Calculated properties

crystal & system & method & spin density integrated over the atom's Voronoi cell [electrons] & atomic d spin population ρ$_d$ (PAW sphere) [electrons] \\
\hline
baddeleyite-type HfO$_2$ & Zr$_{\mathrm{Hf}}$-Si$_{\mathrm{Hf}}$ pair, charge +1, spin 1/2, about C1 symmetry, nucleus: Hf with 7 O at 2.02 to 2.27 Å, 2.15 Å from the atom with the most spin & HSE & -0.003 & -0.004 \\